monoclinic O4TaY (space group C2/m, no. 12), Hf_Ta, Hf doping level: 25% by r2SCAN meta-GGA => total magnetization of the cell 1 μB, largest local spin magnetic moment μ_spin 0.426 μB
monoclinic FeH2O5S (space group C2/c, no. 15), v_O⁰ (3-fold site), 36-site supercell by DFT-LDA => total magnetization of the cell 16 μB, largest local spin magnetic moment μ_spin 3.604 μB
triclinic O2Si (space group P1, no. 1), Ag_Si (site 4 of 4), 1 out of 8 by DFT (PBEsol) => total magnetization of the cell 1 μB, largest local spin magnetic moment μ_spin 0.214 μB
orthorhombic Al5As2P2Sb (space group Imm2, no. 44), Ge_P (site 1 of 2), 1 out of 6 by DFT-LDA (remark: doubtful) => total magnetization of the cell 0.436 μB, largest local spin magnetic moment μ_spin 0.098 μB
trigonal Al2As6Ga3Sc (space group P31m, no. 157), Ti_Al, 1 out of 6 by PBE+D3(BJ)-ATM (remark: doubtful: the moment doesn't fit the electron count, so bands are partly filled on this k-mesh) => total magnetization of the cell 0.750 μB, largest local spin magnetic moment μ_spin 0.427 μB
tetragonal ReSTe (space group I-4m2, no. 119), v_Te⁰, 24-site supercell by r2SCAN meta-GGA (remark: doubtful) => total magnetization of the cell 0.445 μB, largest local spin magnetic moment μ_spin 0.333 μB
trigonal As5Ga5InSb (space group P3m1, no. 156), Sb_Ga⁰ (site 5 of 5), 36-site supercell by PBE+D3(BJ) (remark: doubtful) => total magnetization of the cell 0.243 μB, largest local spin magnetic moment μ_spin 0.050 μB
3C-AlN, C_N, 1 out of 27 by r2SCAN+D3(BJ)-ATM => total magnetization of the cell 1 μB, largest local spin magnetic moment μ_spin 0.357 μB
chalcopyrite MgSiN2 (space group I-42d), Sb substituting for Mg, 1 in 10 by BLYP+D3 => total magnetization of the cell 0.925 μB, largest local spin magnetic moment μ_spin 0.403 μB
tetragonal Ba3O7SnZr (space group I4mm, no. 107), v_Ba⁰ (site 1 of 3), 24-site supercell by revPBE => total magnetization of the cell 2 μB, largest local spin magnetic moment μ_spin 0.167 μB
D019 GaTi3, Mn_Ti, 1 out of 18 by DFT (PBEsol) (remark: doubtful: the moment doesn't fit the electron count, so bands are partly filled on this k-mesh) => total magnetization of the cell 1.325 μB, largest local spin magnetic moment μ_spin 1.553 μB
trigonal C2PbSi (space group P3m1, no. 156), v_Pb⁰ (site 2 of 3), 36-site supercell by DFT (PBEsol) (remark: doubtful: the moment doesn't fit the electron count, so bands are partly filled on this k-mesh) => total magnetization of the cell 2.25 μB, largest local spin magnetic moment μ_spin 0.227 μB
trigonal As3B2Ga (space group P3m1, no. 156), Si_B (site 1 of 2), 1 out of 8 by DFT (PBEsol) (remark: doubtful) => total magnetization of the cell 0.394 μB, largest local spin magnetic moment μ_spin 0.019 μB
trigonal Al4SSe3 (space group P3m1, no. 156), Si_Al (site 2 of 4), 1 out of 16 by PBE0 (remark: doubtful) => total magnetization of the cell 0.500 μB, largest local spin magnetic moment μ_spin 0.014 μB
ferroelectric LiTaO3 (space group R3c), neutral Ta vacancy, 40-atom cell by DFT (PBE) => total magnetization of the cell 5 μB, largest local spin magnetic moment μ_spin 0.821 μB
trigonal MoSe3TeW (space group P3m1, no. 156), P_Te, 1 out of 4 by HSE06 hybrid DFT (remark: doubtful) => total magnetization of the cell 0.500 μB, largest local spin magnetic moment μ_spin 0.092 μB